Computed values

AgCuAl3 (space group I4mm), (110) surface, 7.9 Å film
functional: DFT-PBEsol
mean density of states in a window of roughly ±0.2 eV centred on EF: 0.461 states/eV per atom

tetragonal scheelite BiVO4 (space group I4_1/a), Mn_{V}, 1 of 4 replaced
functional: hybrid DFT (HSE06)
calculated largest energy gap near the Fermi level: 2.592 eV
calculated HOMO-LUMO gap: 2.592 eV
M_tot per cell: 2 μ_B
largest atomic spin magnetic moment: 1.819 μ_B

(100)-oriented YNiZnSi2 surface (space group I-4m2), 7.8 Å thick film
functional: r2SCAN-L
mean density of states in a window of roughly ±0.2 eV centred on EF: 0.516 states/eV per atom

PtN2 (space group Pa-3), Mn_{Pt}, 6.25% Mn doping
functional: MGGAC
M_tot per cell: 3.002 μ_B
largest atomic spin magnetic moment: 3.237 μ_B

Na2LiPSe4 (space group I-4), (100) surface, 10.7 Å film
functional: HISS
calculated electronic band gap: 3.00 eV

HfNi2ZnAl4 (space group I4/mmm), V_{Hf}×, 32-atom simulation cell
functional: TM
mean density of states in a window of roughly ±0.4 eV centred on EF: 0.399 states/eV per atom

Mg2YPd5 (space group I4/mmm), Sn substituting for Mg, 1 in 8
functional: DFT-PBEsol
mean density of states in a window of roughly ±0.4 eV centred on EF: 0.333 states/eV per atom

(110)-oriented cubic Li2S surface, 4.0 Å thick film
functional: LDA (VWN)
remark: doubtful: it includes the strain energy of another functional's geometry
specific surface energy: 0.59 J m⁻²